Sc12Ni6Si in Im-3, #204
functional: r²SCAN
absolute value of eQV_zz/h at the nickel nucleus: 32.8 MHz
frequency of the uppermost Ni NQR line: 18.2 MHz
principal component of the electric field gradient at the silicon site: 0.00 ×10²¹ V/m²

Na2IrH2F8 in C2/m
functional: r²SCAN
absolute value of eQV_zz/h at the hydrogen nucleus: 0.205 MHz
frequency of the uppermost H NQR line: 0.154 MHz

La4CoNi in P21/m
functional: r²SCAN
absolute value of eQV_zz/h at the nickel nucleus: 41.2 MHz
frequency of the uppermost Ni NQR line: 22.8 MHz

ZrAuZn in P-6m2, #187
functional: r²SCAN
absolute value of eQV_zz/h at the zinc nucleus: 23.4 MHz
frequency of the uppermost Zn NQR line: 7.02 MHz

Ti2TaGe2 in P4/mbm
functional: r²SCAN
absolute value of eQV_zz/h at the tantalum nucleus: 207 MHz
frequency of the uppermost Ta NQR line: 44.4 MHz
principal component of the electric field gradient at the germanium site: -6.35 ×10²¹ V/m²
asymmetry parameter of the electric field gradient at Ge: 0.86
absolute value of eQV_zz/h at the germanium nucleus: 30.1 MHz
frequency of the uppermost Ge NQR line: 4.70 MHz

ScPd2ZnGa2 in P-3m1, #164
functional: r²SCAN
absolute value of eQV_zz/h at the palladium nucleus: 88.7 MHz
frequency of the uppermost Pd NQR line: 26.6 MHz
principal component of the electric field gradient at the zinc site: -0.57 ×10²¹ V/m²
asymmetry parameter of the electric field gradient at Zn: 0.00
absolute value of eQV_zz/h at the zinc nucleus: 1.68 MHz
frequency of the uppermost Zn NQR line: 0.505 MHz

BaAu4Al in C2/m
functional: r²SCAN
absolute value of eQV_zz/h at the aluminum nucleus: 5.39 MHz
frequency of the uppermost Al NQR line: 1.50 MHz

RbAg2VO4 in I-42m, #121
functional: r²SCAN
absolute value of eQV_zz/h at the oxygen nucleus: 2.16 MHz
frequency of the uppermost O NQR line: 0.617 MHz

HfZrO4 in P-1, #2
functional: r²SCAN
absolute value of eQV_zz/h at the zirconium nucleus: 23.9 MHz
frequency of the uppermost Zr NQR line: 7.17 MHz

LaHfAuAs3 in P2_1/m, #11
functional: r²SCAN
absolute value of eQV_zz/h at the hafnium nucleus: 653 MHz
frequency of the uppermost Hf NQR line: 136 MHz

Ba2EuNbO6 in C2/c, #15
functional: r²SCAN
absolute value of eQV_zz/h at the niobium nucleus: 2.86 MHz
frequency of the uppermost Nb NQR line: 0.452 MHz

Nb2BeGe in P2_1/m, #11
functional: r²SCAN
absolute value of eQV_zz/h at the germanium nucleus: 6.35 MHz
frequency of the uppermost Ge NQR line: 1.04 MHz

TiTaNbRh in P4mm, #99
functional: r²SCAN
absolute value of eQV_zz/h at the tantalum nucleus: 229 MHz
frequency of the uppermost Ta NQR line: 49.0 MHz
principal component of the electric field gradient at the niobium site: 9.89 ×10²¹ V/m²
asymmetry parameter of the electric field gradient at Nb: 0.00
absolute value of eQV_zz/h at the niobium nucleus: 76.6 MHz
frequency of the uppermost Nb NQR line: 12.8 MHz

TaPd2Cu in I4/mmm, #139
functional: r²SCAN
absolute value of eQV_zz/h at the palladium nucleus: 34.2 MHz
frequency of the uppermost Pd NQR line: 10.3 MHz
principal component of the electric field gradient at the copper site: -1.10 ×10²¹ V/m²
asymmetry parameter of the electric field gradient at Cu: 0.00
absolute value of eQV_zz/h at the copper nucleus: 5.88 MHz
frequency of the uppermost Cu NQR line: 2.94 MHz

TiCoCu in Cmcm, #63
functional: r²SCAN
absolute value of eQV_zz/h at the cobalt nucleus: 36.4 MHz
frequency of the uppermost Co NQR line: 7.71 MHz
principal component of the electric field gradient at the copper site: 0.44 ×10²¹ V/m²
asymmetry parameter of the electric field gradient at Cu: 0.57
absolute value of eQV_zz/h at the copper nucleus: 2.33 MHz
frequency of the uppermost Cu NQR line: 1.22 MHz

K2(AsF6)F2 in C2/m, #12
functional: r²SCAN
absolute value of eQV_zz/h at the arsenic nucleus: 17.4 MHz
frequency of the uppermost As NQR line: 8.75 MHz

ZrTiB4 in Immm, #71
functional: r²SCAN
absolute value of eQV_zz/h at the titanium nucleus: 15.7 MHz
frequency of the uppermost Ti NQR line: 3.36 MHz
principal component of the electric field gradient at the boron site: 0.32 ×10²¹ V/m²
asymmetry parameter of the electric field gradient at B: 0.35
absolute value of eQV_zz/h at the boron nucleus: 0.312 MHz
frequency of the uppermost B NQR line: 0.159 MHz

LaSc2 in R-3m, #166
functional: r²SCAN
absolute value of eQV_zz/h at the scandium nucleus: 9.38 MHz
frequency of the uppermost Sc NQR line: 2.01 MHz

TiTa2Ru5B2 in P4/mbm
functional: r²SCAN
absolute value of eQV_zz/h at the tantalum nucleus: 590 MHz
frequency of the uppermost Ta NQR line: 120 MHz
principal component of the electric field gradient at the boron site: -0.14 ×10²¹ V/m²
asymmetry parameter of the electric field gradient at B: 0.90
absolute value of eQV_zz/h at the boron nucleus: 0.133 MHz
frequency of the uppermost B NQR line: 0.075 MHz

Pd6ZnAs2 in C2/m
functional: r²SCAN
absolute value of eQV_zz/h at the arsenic nucleus: 18.8 MHz
frequency of the uppermost As NQR line: 9.60 MHz

ScAl in Pbam, #55
functional: r²SCAN
absolute value of eQV_zz/h at the aluminum nucleus: 4.10 MHz
frequency of the uppermost Al NQR line: 1.17 MHz

CaAg4Ge2 in Cmmm, #65
functional: r²SCAN
absolute value of eQV_zz/h at the germanium nucleus: 28.1 MHz
frequency of the uppermost Ge NQR line: 4.68 MHz

Au6GaSb2 in C2/m, #12
functional: r²SCAN
absolute value of eQV_zz/h at the antimony nucleus: 145 MHz
frequency of the uppermost Sb NQR line: 43.5 MHz

BaMnTeO6 in P312
functional: r2SCAN+U
absolute value of eQV_zz/h at the manganese nucleus: 8.44 MHz
frequency of the uppermost Mn NQR line: 2.53 MHz
principal component of the electric field gradient at the tellurium site: 2.81 ×10²¹ V/m²
asymmetry parameter of the electric field gradient at Te: 0.03
principal component of the electric field gradient at the oxygen site: 9.15 ×10²¹ V/m²
asymmetry parameter of the electric field gradient at O: 0.94